N₃NbRuZr (space group P6₃22); DFT-PBEsol; bulk modulus B: 287 GPa